According to r2SCAN, the (01-12) face of GaRh3O6 (R3, No. 146) (remark: may be polar) has a surface energy of 1.61 J/m2. At the r2SCAN level, the (110) face of HgCd3Ta4O14 (Pmna, No. 53) shows a surface energy of 1.41 J/m2.